Compound	Space group	System	Functional	Result
orthorhombic Mo₃Nb₂Ti	Cmmm	+1.5% equibiaxial strain in (010)	r2SCAN meta-GGA	lattice constant a 4.589 Å; lattice constant b 13.30 Å; lattice constant c 3.248 Å; density 8.736 g/cm³; mean distance to the nearest neighbour 2.738 Å; shortest distance from Mo to its first shell of neighbours 2.730 Å
Ni3Ti-type Pt₃Ti	-	+1.5% (101̄0) biaxial strain, out-of-plane dimension fixed	r2SCAN meta-GGA	mean distance to the nearest neighbour 2.786 Å; shortest distance from Ti to its first shell of neighbours 2.788 Å; longest distance from Ti to its first shell of neighbours 2.820 Å